Calculated properties

CaPt3P (No. 129)
functional: r²SCAN
elastic constant (C11): 240 GPa
elastic constant (C12): 79.5 GPa
elastic constant (C13): 122 GPa
elastic constant (C33): 269 GPa
elastic constant (C44): 56.5 GPa
elastic constant (C66): 56.4 GPa